First-principles data

Compound	Space group	System	Method	Density of states within about 0.2 eV of the Fermi level [states/eV per atom]	Spin polarisation near the Fermi level [%]	Largest spin moment on one atom [μB]
VOClBr	Imm2	2D slab, 3-layer stack	vdW-DF-C09	0.439	99.87	1.122